HfOZr3 in Pm-3m, #221
functional: HSE12
computed band gap: 0.00 eV

Mn8N, (111) surface slab, approx. thickness 8 Å, Fe instead of the outermost Mn
functional: DFT-r2SCAN
net moment: 2.57 μB/atom

BiRh4Sn3Sr2 in P-4m2, #115, neutral rhodium-site vacancy (V_Rh) (site 1 of 3), 30 atoms per supercell, pure elements as reference
functional: DFT-HSE06
remark: doubtful: it includes the strain energy of another functional's geometry
defect formation energy: 1.18 eV

Ca2IN in P6_3/mmc, #194, neutral calcium-site vacancy (V_Ca), 32 atoms per supercell, pure elements as reference
functional: DFT-HSE06
remark: doubtful: it includes the strain energy of another functional's geometry
defect formation energy: 4.96 eV

Cr2Mg2O7 in C2/m, #12
functional: DFT-r2SCAN
remark: doubtful
mean electron mass: 1.88 m_e

ordered Hg0.4Zn0.6Te in I-4m2, #119
functional: DFT-PBEsol
lowest optical phonon at the zone centre (negative if imaginary): 18.21 cm⁻¹

CaLaZn in I4mm, (100) surface, 7.2 Å film
functional: r2SCAN+SOC
work function: 2.87 eV

F6MoNa in Fm-3m, #225, (001)-oriented surface, film 12.6 angstroms in thickness
functional: DFT-r2SCAN
net moment: 0.12 μB/atom

In2Te3 in C2/m, sheet, 2 layers
functional: HSE06+D3
ionization energy: 5.30 eV

MgV2HfO6 in R3
functional: DFT-r2SCAN
largest spin moment on one atom: 1.661 μB

AgAuMn in I4mm, #107, (100)-oriented surface, film 5.0 angstroms in thickness
functional: DFT-PBEsol
computed band gap: 0.00 eV

In2Si2O7 in C2/m, Rh substituting for Si, 1 in 6
functional: DFT-HSE06
remark: doubtful: it includes the strain energy of another functional's geometry
substitution energy: 8.52 eV